Simulation summary

SCAN+rVV10 run on TaRh2Al (P4/mmm) finished: electronic DOS in a window of about ±0.4 eV centered on the Fermi energy = 0.458 states/eV per atom
PBEsol run on Ti2HfSiO8 (Cmm2, no. 35), pressurized to 1.5 GPa (remark: without LO-TO splitting) finished: ω_max(Γ) = 832 cm^-1
HSE06 run on Cs4OBrI (I4mm, no. 107) finished: electron effective mass = 0.39 m0
mTASK run on TaCrSrBaO6 (F-43m, no. 216), pressurized to 6 GPa (remark: not the ground state) finished: net spin moment = 0.30 μ_B/atom